[DFT (PBEsol)] Ni8Ge2B3 (Pmmn, #59): ħΩ_p = 2.8 eV, rms Fermi velocity = 0.35 ×10⁶ m/s, Allen–Dynes logarithmically averaged phonon energy = 21 meV, ħω̄_2 = 32 meV, electron-phonon coupling constant λ times mean square phonon energy = 160 meV², phonon energy at which the cumulative electron-phonon coupling λ(ω) reaches half its total = 20 meV
[r2SCAN meta-GGA] Ba3Al2Si2 (Immm, #71): ħΩ_p = 2.1 eV, rms Fermi velocity = 0.37 ×10⁶ m/s, total density of states at EF (spin up + spin down) = 0.40 per eV per atom, total e–ph coupling constant = 0.33, transport e-ph coupling strength (λtr) = 0.35, λtr-weighted median phonon energy = 18 meV
[PBEsol with spin–orbit coupling] ScAu3 (Pmmn, #59): ħΩ_p = 4.2 eV, rms Fermi velocity = 0.55 ×10⁶ m/s, total density of states at EF (spin up + spin down) = 0.39 per eV per atom, total e–ph coupling constant = 0.28, transport e-ph coupling strength (λtr) = 0.28, λtr-weighted median phonon energy = 9.3 meV
[r2SCAN meta-GGA] Th2Tl (I4/mcm): ħΩ_p = 3.4 eV, rms Fermi velocity = 0.43 ×10⁶ m/s, total density of states at EF (spin up + spin down) = 0.75 per eV per atom, total e–ph coupling constant = 0.44, transport e-ph coupling strength (λtr) = 0.42, λtr-weighted median phonon energy = 7.1 meV
[r2SCAN meta-GGA] YCoSi2 (Cmcm, #63): ħΩ_p = 4.7 eV, rms Fermi velocity = 0.57 ×10⁶ m/s, total density of states at EF (spin up + spin down) = 0.42 per eV per atom, total e–ph coupling constant = 0.48, transport e-ph coupling strength (λtr) = 0.49, λtr-weighted median phonon energy = 18 meV
[PBEsol with spin–orbit coupling] CdI2-type ZrTe2: Drude plasma frequency in the a direction = 3.4 eV, ħω_p,c = 1.9 eV
[r2SCAN meta-GGA] BaZnGe (P63/mmc, #194): ħΩ_p = 1.9 eV, rms Fermi velocity = 0.47 ×10⁶ m/s, Allen–Dynes logarithmically averaged phonon energy = 11 meV, ħω̄_2 = 14 meV, electron-phonon coupling constant λ times mean square phonon energy = 35 meV², phonon energy at which the cumulative electron-phonon coupling λ(ω) reaches half its total = 11 meV
[r2SCAN meta-GGA] Ag5Al3 (C2/m, #12): ħΩ_p = 6.7 eV, rms Fermi velocity = 1.09 ×10⁶ m/s, Allen–Dynes logarithmically averaged phonon energy = 15 meV, ħω̄_2 = 21 meV, electron-phonon coupling constant λ times mean square phonon energy = 120 meV², phonon energy at which the cumulative electron-phonon coupling λ(ω) reaches half its total = 14 meV
[r2SCAN meta-GGA] Ni2TaAl (Fm-3m, #225): ħΩ_p = 4.2 eV, rms Fermi velocity = 0.42 ×10⁶ m/s, total density of states at EF (spin up + spin down) = 0.50 per eV per atom, total e–ph coupling constant = 0.86, transport e-ph coupling strength (λtr) = 0.97, λtr-weighted median phonon energy = 7.7 meV
[r2SCAN meta-GGA] BaCu2As2 (I4/mmm): ħΩ_p = 4.3 eV, rms Fermi velocity = 0.53 ×10⁶ m/s, total density of states at EF (spin up + spin down) = 0.52 per eV per atom, total e–ph coupling constant = 1.19, transport e-ph coupling strength (λtr) = 0.92, λtr-weighted median phonon energy = 6.6 meV
[r2SCAN meta-GGA] BaRuIrGe2 (I-4m2, #119): ħΩ_p = 3.5 eV, rms Fermi velocity = 0.52 ×10⁶ m/s, Allen–Dynes logarithmically averaged phonon energy = 13 meV, ħω̄_2 = 18 meV, electron-phonon coupling constant λ times mean square phonon energy = 83 meV², phonon energy at which the cumulative electron-phonon coupling λ(ω) reaches half its total = 12 meV
[PBEsol with spin–orbit coupling] Sc3Sb2Te (P63/mmc): ħΩ_p = 2.8 eV, rms Fermi velocity = 0.46 ×10⁶ m/s, Allen–Dynes logarithmically averaged phonon energy = 17 meV, ħω̄_2 = 21 meV, electron-phonon coupling constant λ times mean square phonon energy = 66 meV², phonon energy at which the cumulative electron-phonon coupling λ(ω) reaches half its total = 23 meV